Simulation summary

amorphous InGaZnO4 quenched at 270 K/ps, Zn atom (bonded to 4 O at 1.90 to 2.08 Å), non-defective cell, melt-quench realization 6 by DFT-r2SCAN (remark: such values missed their lab check; a learned potential made the glass; the sign means little, as η is near 1) -> ⁶⁷Zn quadrupole coupling C_Q (eQV_zz/h) 28.4 MHz, electric-field-gradient (EFG) asymmetry η 0.94